DFT results

compound & space group & case & functional & remark & density of states within about 0.2 eV of the Fermi level [states/eV per atom] \\
\hline
RuPdNi2B2 & Fmm2 & -2.4% biaxial strain in the (010) plane & OFR2 & doubtful: the average over energy may be far from the value at the Fermi level itself, and can even change the other way & 0.437 \\